Within HSE06, V_O defect in the interface region of a-SiO2 on a-InGaZnO4 (z = 4.3 Å into a-InGaZnO4 (z = 0 at interface 2), bonding neighbors: 4 Zn) (remark: one site in one model; one charge is only metastable; the glass itself may hold the carrier; a nearby site is lower; a lower state of another sort isn't counted; not converged with the cell's size; a lower structure may be missing; this method missed its lab check) is found to have an E − E_V of amorphous InGaZnO4 for the vertical +1 → +2 transition of 1.79 eV, an E(q = +2, geometry of q = +1) − E(q = +2, relaxed geometry) of 1.22 eV and a mass-weighted atomic displacement on charge capture or emission, ΔQ (+2/+1) of 5.8 amu^½ Å.
Within HSE06, oxygen interstitial close to the amorphous HfO2/amorphous InGaZnO4 interface (3.9 Å deep in the a-HfO2 layer measured from interface 1, with bonds to 3 Hf and 1 O when charged +2, and to 3 Hf when charged -2) (remark: one site in one model; a metastable level; the glass itself may hold the carrier; not converged with the cell's size; this method missed its lab check; includes rebonding) is found to have an E − E_V of amorphous InGaZnO4 for the vertical +1 → 0 transition of 3.52 eV, an E(q = 0, geometry of q = +1) − E(q = 0, relaxed geometry) of 1.66 eV, an E − E_V of amorphous InGaZnO4 for the vertical 0 → +1 transition of 0.42 eV, an E(q = +1, geometry of q = 0) − E(q = +1, relaxed geometry) of 1.44 eV and a mass-weighted atomic displacement on charge capture or emission, ΔQ (+1/0) of 16.9 amu^½ Å.